We ran RPBE on Zn at the (112̄4)[11̄00] symmetric tilt boundary in hexagonal close-packed Ru (1.55 at/nm² of solute) (remark: the same calculation in r2SCAN missed its lab check) and found that its solute segregation energy from its most stable site in bulk Ru to the most favourable segregation site (negative for exothermic segregation) is -0.74 eV.